DFT results

orthorhombic NbW$_{4}$Mo in Amm2, tantalum at the niobium position ($\mathrm{Ta_{Nb}}$), 1 in 6 by r2SCAN → density of states within about 0.4 eV of the Fermi energy 0.400 states/eV per atom
tetragonal Ba$_{2}$ScPd$_{4}$Sb$_{3}$ in P$\bar{4}$m2, neutral barium vacancy ($\mathrm{V_{Ba}}$), 30-atom cell by r2SCAN → density of states within about 0.4 eV of the Fermi energy 0.549 states/eV per atom